Simulation summary

| crystal | space group | method | result | experimental value |
|---|---|---|---|---|
| LiSrInN2 | No. 10 | r²SCAN | effective electron mass mn* in the direction of lowest mass 0.15 mₑ; effective electron mass mn* in the direction of largest mass 0.24 mₑ; electron DOS mass 0.17 mₑ; energy of the next band above the CBM at the same k-point, relative to the CBM 1.92 eV; minimum energy separation to the next conduction band for states near the CBM 1.84 eV; hole effective mass in the lightest direction 0.34 mₑ | - |
| Ba3Mn2Cd4Sb6 | C2/m | r²SCAN+rVV10 | effective electron mass mn* in the direction of lowest mass 0.30 mₑ; effective electron mass mn* in the direction of largest mass 1.60 mₑ; electron DOS mass 0.96 mₑ; energy of the next band above the CBM at the same k-point, relative to the CBM 0.04 eV; minimum energy separation to the next conduction band for states near the CBM 0.03 eV; energy separation between the CBM and the opposite-spin conduction band edge 0.00 eV | - |
| thallium antimony sulfide (TlSbS2) | No. 15 | r²SCAN | effective electron mass mn* in the direction of lowest mass 0.28 mₑ; effective electron mass mn* in the direction of largest mass 0.76 mₑ; electron DOS mass 1.16 mₑ; energy of the next band above the CBM at the same k-point, relative to the CBM 0.32 eV; minimum energy separation to the next conduction band for states near the CBM 0.23 eV; hole effective mass in the lightest direction 0.42 mₑ | - |
| TlBiS2 | R3m | r²SCAN | effective electron mass mn* in the direction of lowest mass 0.20 mₑ; effective electron mass mn* in the direction of largest mass 0.25 mₑ; electron DOS mass 0.20 mₑ; energy of the next band above the CBM at the same k-point, relative to the CBM 1.61 eV; minimum energy separation to the next conduction band for states near the CBM 1.52 eV; hole effective mass in the lightest direction 0.26 mₑ | - |
| 4H-tin diselenide | - | a calculation of effective masses (r²SCAN on HSE06+D3's structure, without spin-orbit coupling) | effective electron mass mn* in the direction of lowest mass 0.27 mₑ; effective electron mass mn* in the direction of largest mass 0.28 mₑ; electron DOS mass 0.62 mₑ; energy of the next band above the CBM at the same k-point, relative to the CBM 0.60 eV; minimum energy separation to the next conduction band for states near the CBM 0.54 eV; energy separation between the CBM and the opposite-spin conduction band edge 0.00 eV | SnSe2 (P-3m1): electron mass 0.4 m_e (single crystal, effective mass, n-type, uncertainty 0.2) |
| KLiSn4Te5 | No. 82 | GGA-PBE | effective electron mass mn* in the direction of lowest mass 0.28 mₑ; effective electron mass mn* in the direction of largest mass 0.39 mₑ; electron DOS mass 1.09 mₑ; energy of the next band above the CBM at the same k-point, relative to the CBM 0.30 eV; minimum energy separation to the next conduction band for states near the CBM 0.16 eV; hole effective mass in the lightest direction 0.28 mₑ | - |
| AcZnSnH | P3m1 | r²SCAN | effective electron mass mn* in the direction of lowest mass 0.41 mₑ; effective electron mass mn* in the direction of largest mass 0.50 mₑ; electron DOS mass 1.71 mₑ; energy of the next band above the CBM at the same k-point, relative to the CBM 2.51 eV; minimum energy separation to the next conduction band for states near the CBM 1.09 eV; hole effective mass in the lightest direction 0.11 mₑ | - |
| BaCu2O2 | C2/m | r²SCAN | effective electron mass mn* in the direction of lowest mass 0.14 mₑ; effective electron mass mn* in the direction of largest mass 1.01 mₑ; electron DOS mass 0.31 mₑ; energy of the next band above the CBM at the same k-point, relative to the CBM 1.58 eV; minimum energy separation to the next conduction band for states near the CBM 1.49 eV; hole effective mass in the lightest direction 0.23 mₑ | - |
| CaMgNiH4 | No. 198 | r²SCAN+rVV10 | effective electron mass mn* in the direction of lowest mass 2.56 mₑ; effective electron mass mn* in the direction of largest mass 2.56 mₑ; electron DOS mass 9.05 mₑ; energy of the next band above the CBM at the same k-point, relative to the CBM 0.09 eV; minimum energy separation to the next conduction band for states near the CBM 0.00 eV; energy separation between the CBM and the opposite-spin conduction band edge 0.00 eV | - |
| zirconium tetrachloride (ZrCl4) | No. 13 | a calculation of effective masses (r²SCAN on HSE06+D3's structure, without spin-orbit coupling) | effective electron mass mn* in the direction of lowest mass 3.13 mₑ; effective electron mass mn* in the direction of largest mass 6.39 mₑ; electron DOS mass 7.09 mₑ; energy of the next band above the CBM at the same k-point, relative to the CBM 0.08 eV; minimum energy separation to the next conduction band for states near the CBM 0.00 eV; mean hole effective mass mh* 2.70 mₑ | - |
| RbAuTe | No. 51 | r²SCAN+rVV10 | effective electron mass mn* in the direction of lowest mass 0.20 mₑ; effective electron mass mn* in the direction of largest mass 0.87 mₑ; electron DOS mass 0.58 mₑ; energy of the next band above the CBM at the same k-point, relative to the CBM 1.07 eV; minimum energy separation to the next conduction band for states near the CBM 0.99 eV; hole effective mass in the lightest direction 0.54 mₑ | - |
| Cs2GeI4 | Cmcm | GGA-PBE | effective electron mass mn* in the direction of lowest mass 0.07 mₑ; electron DOS mass 1.05 mₑ; energy of the next band above the CBM at the same k-point, relative to the CBM 0.29 eV; minimum energy separation to the next conduction band for states near the CBM 0.16 eV; hole effective mass in the lightest direction 0.16 mₑ; m*_DOS,h 2.00 mₑ | - |
| Cu2ZrS3 | No. 51 | r²SCAN | effective electron mass mn* in the direction of lowest mass 0.40 mₑ; effective electron mass mn* in the direction of largest mass 1.11 mₑ; electron DOS mass 0.52 mₑ; energy of the next band above the CBM at the same k-point, relative to the CBM 0.36 eV; minimum energy separation to the next conduction band for states near the CBM 0.21 eV; energy separation between the CBM and the opposite-spin conduction band edge 0.00 eV | - |
| RbK2Au3P2 | No. 166 | r²SCAN | effective electron mass mn* in the direction of lowest mass 0.30 mₑ; effective electron mass mn* in the direction of largest mass 0.58 mₑ; electron DOS mass 1.11 mₑ; energy of the next band above the CBM at the same k-point, relative to the CBM 1.21 eV; minimum energy separation to the next conduction band for states near the CBM 0.45 eV; hole effective mass in the lightest direction 0.56 mₑ | - |
| SmBiO2S | No. 156 | r²SCAN | effective electron mass mn* in the direction of lowest mass 0.55 mₑ; effective electron mass mn* in the direction of largest mass 0.69 mₑ; electron DOS mass 1.87 mₑ; energy of the next band above the CBM at the same k-point, relative to the CBM 1.89 eV; minimum energy separation to the next conduction band for states near the CBM 1.60 eV; hole effective mass in the lightest direction 0.40 mₑ | - |
| LiTlSe | No. 62 | r²SCAN | effective electron mass mn* in the direction of lowest mass 0.32 mₑ; effective electron mass mn* in the direction of largest mass 0.47 mₑ; electron DOS mass 0.95 mₑ; energy of the next band above the CBM at the same k-point, relative to the CBM 0.01 eV; minimum energy separation to the next conduction band for states near the CBM 0.00 eV; energy separation between the CBM and the opposite-spin conduction band edge 0.00 eV | - |
| BaMg4SiSb2 | R-3m | r²SCAN | effective electron mass mn* in the direction of lowest mass 0.22 mₑ; effective electron mass mn* in the direction of largest mass 0.52 mₑ; electron DOS mass 0.78 mₑ; energy of the next band above the CBM at the same k-point, relative to the CBM 0.90 eV; minimum energy separation to the next conduction band for states near the CBM 0.67 eV; hole effective mass in the lightest direction 0.35 mₑ | - |